[r²SCAN] LuSc5IrO12 (P1) (remark: doubtful): directional harmonic mean hole mass ⟨1/m_h*⟩⁻¹ = 2.513 m_0
[r²SCAN] SrBe2PAs (I4mm): directional harmonic mean hole mass ⟨1/m_h*⟩⁻¹ = 0.233 m_0
[GGA-PBEsol] Mg2Zn3S3Te2 (R3m): directional harmonic mean hole mass ⟨1/m_h*⟩⁻¹ = 0.291 m_0, arithmetic mean of the Voigt and Reuss shear moduli = 21.49 GPa, Young's modulus E in the Hill approximation = 57.14 GPa, elastic constant C11 = 90.65 GPa, elastic constant C12 = 44.69 GPa
[GGA-PBEsol] SrCa5O6 (C2/m): directional harmonic mean hole mass ⟨1/m_h*⟩⁻¹ = 0.816 m_0
[r²SCAN] FrRbK2Br4 (P2/m) (remark: doubtful): directional harmonic mean hole mass ⟨1/m_h*⟩⁻¹ = 1.516 m_0
[r²SCAN+SOC] Au3Al3Se5S (Cm) (remark: doubtful): directional harmonic mean hole mass ⟨1/m_h*⟩⁻¹ = 0.549 m_0
[GGA-PBEsol] CoPTe (P213): directional harmonic mean hole mass ⟨1/m_h*⟩⁻¹ = 0.335 m_0, arithmetic mean of the Voigt and Reuss shear moduli = 101.8 GPa, Young's modulus E in the Hill approximation = 246.5 GPa, elastic constant C11 = 326.8 GPa, elastic constant C12 = 49.26 GPa
[GGA-PBEsol] Na4NiPdCr2F14 (C2/m) (remark: doubtful: the cells may be in different spin or electronic states, so their differences needn't come from the stated change): directional harmonic mean hole mass ⟨1/m_h*⟩⁻¹ = 5.225 m_0, mixing energy relative to Na2NiCrF7 and Na2PdCrF7 in the Imma structure = -1.393 meV/atom